Calculated properties

## FeNiTi2O6 (R3), +2% biaxial strain in the (0001) plane, other dimensions held
GGA-PBE results
remark: doubtful
energy relative to the unstrained cell: 16.46 meV/atom

## ordered BiSbSe1.5S0.5Te (Pm), shear strain of +2.25% between the [100] and [010] directions
DFT-LDA results
energy relative to the unstrained cell: 1.368 meV/atom
shear stress: 0.700 GPa

## ordered MnIrSn0.5Si0.5 (Pmn21), -2% biaxial strain parallel to (001)
PET-OMat-S (machine-learned potential) results
energy relative to the unstrained cell: 3.501 meV/atom
mean in-plane stress, positive in tension: -1.956 GPa

## ordered In0.25Ga0.25Sc0.5N (R3m), +1.5% biaxial strain parallel to (0001)
CHGNet 0.3.0 (machine-learned potential) results
energy relative to the unstrained cell: 3.326 meV/atom
mean in-plane stress, positive in tension: 2.379 GPa

## chalcopyrite magnesium silicon nitride, -1.2% biaxial strain parallel to (001)
CHGNet 0.3.0 (machine-learned potential) results
energy relative to the unstrained cell: 1.488 meV/atom
mean in-plane stress, positive in tension: -1.787 GPa

## Zn5S4Se (R3m), -2.25% uniaxial strain along [11-20]
Stillinger-Weber (force field) results
energy relative to the unstrained cell: 2.507 meV/atom
uniaxial stress, positive in tension: -1.835 GPa

## GaIn2Sb3 (I-4m2), (001) plane strained biaxially by +3%, remaining dimensions unchanged
PET-OMat-S (machine-learned potential) results
energy relative to the unstrained cell: 15.20 meV/atom
mean in-plane stress, positive in tension: 2.200 GPa

## ordered Ge0.1Si0.9 (R3m), (0001) plane strained biaxially by -2.25%, remaining dimensions unchanged
GFN1-xTB (tight binding) results
energy relative to the unstrained cell: 15.48 meV/atom
mean in-plane stress, positive in tension: -5.280 GPa

## rutile-type cobalt difluoride, +1.6% biaxial strain parallel to (001)
SevenNet-l3i5 (machine-learned potential) results
energy relative to the unstrained cell: 2.220 meV/atom
mean in-plane stress, positive in tension: 1.780 GPa

## O4TiV (I41md), (001) plane strained biaxially by +2.25%, remaining dimensions unchanged
MACE-MPA-0 (machine-learned potential) results
energy relative to the unstrained cell: 9.036 meV/atom
mean in-plane stress, positive in tension: 5.919 GPa

## t-zirconium oxide, -1% biaxial strain parallel to (001)
GGA-PBEsol results
energy relative to the unstrained cell: 4.304 meV/atom
mean in-plane stress, positive in tension: -5.875 GPa

## GeN2OSi (P21), +1% biaxial strain parallel to (100)
GGA-PBE results
energy relative to the unstrained cell: 1.731 meV/atom
mean in-plane stress, positive in tension: 2.268 GPa